DFT results

DFT-r2SCAN predicts that PrIr2Ge2 [#129] has an enthalpy of formation of -0.84 eV per atom.

DFT-r2SCAN gives LiPaNSe [#166] an electron density-of-states effective mass of 7.9 m0, an effective DOS Nc (T = 300 K) of 5.6e+20 cm⁻³, an energy difference from the first conduction band to the next with the same spin of 0.09 eV, an effective mass of holes of 9.1 m0, a mh* (DOS) of 17 m0 and a 300 K effective density of valence-band states NV of 1.7e+21 cm⁻³.

r2SCAN+rVV10 gives NaInBr2 [#227] an average Bader charge of Na of 0.88 e, an average Bader charge of In of 0.71 e and an average Bader charge of Br of -0.80 e.

DFT-r2SCAN gives Sr2CaZn9 [#166] an absorption cross section per unit volume of a small sphere in water from 400 to 700 nm of 22 μm²/μm³ and an absorption cross section per unit volume of a small sphere in water from 700 to 1350 nm of 2.7 μm²/μm³.

r2SCAN+rVV10 shifted to the HSE06 gap gives C36H42Cr [#5] a refractive index nb at 589 nm of 1.78, a real part of the refractive index at 589 nm with the electric field 11° off the a axis of 1.87 and a RI at 589 nm (40° from the c axis) of 2.00.

DFT-r2SCAN predicts that LaHPo [#187] has an electron density-of-states effective mass of 0.35 m0, an effective DOS Nc (T = 300 K) of 5.1e+18 cm⁻³, a gap to the next-higher conduction band of 1.08 eV, an effective mass of holes of 1.0 m0, a mh* (DOS) of 2.1 m0 and a 300 K effective density of valence-band states NV of 7.5e+19 cm⁻³.

DFT-r2SCAN gives TaNb6Sb [#200] an EFG tensor eigenvalue Vzz for Ta of 0.00 ×10²¹ V/m², an EFG tensor eigenvalue Vzz for Nb of -11.2 ×10²¹ V/m², an asymmetry parameter of the electric field gradient at Nb of 0.53, a Nb NQCC (absolute value) of 86.6 MHz, a position of the highest-frequency peak in the niobium NQR spectrum of 14.1 MHz and an EFG tensor eigenvalue Vzz for Sb of 0.00 ×10²¹ V/m².

DFT-r2SCAN predicts that MgTi4Se8 [#12] has a Js of 0.080 T and a spin polarization at the Fermi level of 87 %.

DFT-r2SCAN gives double perovskite Sr2MgReO6 an average interband contribution to Im(ε) in the 800–2500 nm range of 0.28.

r2SCAN+rVV10 predicts that C16H18CuO10 [#2] has an oxygen 2p occupation number per atom of 4.8 and an O 2p-band center vs. VBM (occupied states) of -4.07 eV.

DFT-r2SCAN predicts that Pd2Ge3 [#62] has an absorption cross section per unit volume of a small sphere in water from 400 to 700 nm of 12 μm²/μm³ and an absorption cross section per unit volume of a small sphere in water from 700 to 1350 nm of 3.9 μm²/μm³.

DFT-r2SCAN predicts that CsNaN4 [I41/amd] has a N 2p PDOS at EF (states/eV/N atom) of 0.43.